Computed values

crystal; system; theory; remark; result
Ge(100)-2×1:H, with a single H on every dimer atom; reaction Ge2H6 → GeH3* + GeH3*, supercell area of 1.28 nm²; optB88-vdW//r2SCAN+rVV10; not checked against measurements; reaction energy (from the separated reactants to the adsorbed products) -0.37 eV
reaction ring-C6* → chain-C6* on Al/Ir-terminated IrAl(110); chain-C6: a chain of bare carbon atoms, ring-C6: a ring of bare carbon atoms; RPBE//rev-vdW-DF2; not checked against measurements; reaction energy (each species adsorbed separately) -1.10 eV
model native oxide of Cu: Cu2O(100), bridging OH coverage 5.6 per nm²; "reaction Ru(EtCp)2 → C14H17Ru* + H* (by C-H scission, and then H2O leaves to the gas, taking the surface's OH with it; Ru(EtCp)2 = bis(ethylcyclopentadienyl)ruthenium), supercell area of 1.43 nm²"; HSE06-D3(BJ)//r2SCAN+rVV10; not checked against measurements; "reaction energy (from the separated reactants to the adsorbed products, with the surface annealed) -1.09 eV; reaction energy (from the separated reactants to the separated products, with the surface annealed) -0.64 eV; desorption energy of the gaseous product 0.45 eV"
amorphous Si3N4, surface groups: 4.3 NH2/nm² + 4.3 NH/nm²; "reaction N-H* + HfCl4 → N-HfCl3* + HCl at a full inhibitor layer of acetylacetone (enol) (bound by Hacac + NH2* → C5H7O2* + NH3; 3.4 per nm²), less one molecule per cell,, supercell area of 1.16 nm²"; optB88-vdW//r2SCAN+rVV10; "not checked against measurements; its edge-sharing tetrahedra may be unusually reactive; one patch of a glass that a learned potential made; the separated products may be too high; the slab has a lower form"; reaction energy (from the separated reactants to the separated products) 0.58 eV
clean vicinal Si(001)-2×1 with rebonded SB steps; reaction GeH4(g) → GeH3* + H* (dissociative adsorption) at two neighbouring rebonded atoms at a step's foot (bare Si and bare Si), surface supercell of 4.73 nm²; HSE06-D3(BJ)//r2SCAN+rVV10; "not checked against measurements; a structure isn't fully relaxed; the steps were kept buckled, though a level form with spins is lower in some methods"; reaction energy (from the separated reactants to the product) -2.63 eV
SiH2Cl2* → SiHCl2* + H* on Si-terminated CoSi2(111) with 16.1 Si/nm² preadsorbed; A = 1.12 nm²; r2SCAN+rVV10//rev-vdW-DF2; not checked against measurements; reaction energy (each species adsorbed separately) -1.03 eV
reaction Pt(MeCp)* → Pt* + (MeCp)* on Si-terminated PtSi(011) (axes b < a < c); -; rev-vdW-DF2; this method puts whole depositions too far uphill; reaction energy (each species adsorbed separately) 0.35 eV
reaction Ti(CH3CH(CH3)O)4(NH2)* → Ti(CH3CH(CH3)O)3(NH2)* + CH3CH(CH3)O* on N/Ti-terminated TiN(100); -; rev-vdW-DF2; this method puts whole depositions too far uphill; reaction energy (each species adsorbed separately) 0.09 eV
amorphous SiO2 with 4.1 OH/nm²; reaction O-H* + SiH3Cl → O-SiH2Cl* + H2, supercell area of 1.45 nm²; r2SCAN+rVV10; "not checked against measurements; one patch of a glass that a learned potential made; the slab has a lower form"; "reaction energy (from the separated reactants to the adsorbed products) -0.98 eV; reaction energy (from the separated reactants to the separated products) -0.93 eV; reaction energy (from the separated reactants to the separated products, with the surface annealed) -1.14 eV; desorption energy of the gaseous product 0.05 eV"
N2H4* dissociation to NH2NH* + H* on Cl/Rh(111) with 4.0 Cl atoms/nm²; A = 1.01 nm²; RPBE//rev-vdW-DF2; not checked against measurements; reaction energy (each species adsorbed separately) 0.12 eV
amorphous TiO2 with 4.1 OH per nm²; "reaction Ru(tmm)(CO)3 → Ru(tmm)(CO)2* + CO (Ru(tmm)(CO)3 = tricarbonyl(trimethylenemethane)ruthenium) at a full inhibitor layer of ethanol (bound by EtOH + OH* → C2H5O* + H2O; 4.1 per nm²), less one molecule per cell,, 1.46 nm² cell"; rev-vdW-DF2//r2SCAN+rVV10; "not checked against measurements; one patch of a glass that a learned potential made"; "reaction energy (from the separated reactants to the adsorbed products) 0.92 eV; reaction energy (from the separated reactants to the separated products) 1.15 eV"
CHCH2CHC* → CCH2CHC* + H* on Ir(211); -; rev-vdW-DF2; not checked against measurements; reaction energy (each species adsorbed separately) -0.63 eV